DFT results

| Formula | System | Theory | Remark | q(E_F = E_VBM), GaAs [e] | Lowest-energy charge state with the Fermi level at the GaAs CBM [e] |
|---|---|---|---|---|---|
| single O vacancy near where Al2O3 meets the As-terminated (001) face of GaAs | interface 1 (upper GaAs(001), As-terminated, against Al2O3) + 2.2 Å into a-Al2O3, site with 4 bonded Al | hybrid DFT (HSE06) | one site in one model; shallow levels aren't counted; a nearby site is lower; a lower state of another sort isn't counted; includes a wider rearrangement of the stack; a lower structure may be missing | 2 | 0.00 |
| near-interface Ga vacancy, HfO2 on (110) GaAs | depth 7.1 Å in GaAs from interface 2, the lower (110) GaAs face in contact with HfO2, bonded to 4 As | DFT (r2SCAN) | one site in one model; shallow levels aren't counted; the defect moves or rebonds away from this site | 1 | -3 |